First-principles data

At the PBE0-D3(BJ)//ωB97X-D3(BJ) level, the gas-phase dissociative electron attachment e⁻ + Ta(NEt)I3 → Ta(NEt)I2 + I⁻ (remark: not checked against measurements) shows a 0 K thermochemical threshold energy of 0.56 eV.
According to B2GP-PLYP-D3(BJ)//ωB97X-D3(BJ), the gas-phase dissociative ionization e⁻ + Ir(MeCp)(CO)2 → Ir(MeCp)(CO) + CO⁺ + 2 e⁻ (remark: not checked against measurements; a ground state's spin is unsure) has a 0 K thermochemical threshold energy of 17.24 eV.
At the r²SCAN-D4//ωB97X-D3(BJ) level, the gas-phase dissociative ionization e⁻ + SiCl3(Me-amd) → SiCl3⁺ + Me-amd + 2 e⁻ (Me-amd: N,N'-dimethylacetamidinato) (remark: not checked against measurements) shows a 0 K thermochemical threshold energy of 11.96 eV.
According to ωB97M-V//ωB97X-D3(BJ), the gas-phase dissociative ionization e⁻ + TiCl2(OH)2 → TiCl2(OH) + OH⁺ + 2 e⁻ (remark: not checked against measurements) has a 0 K thermochemical threshold energy of 17.18 eV.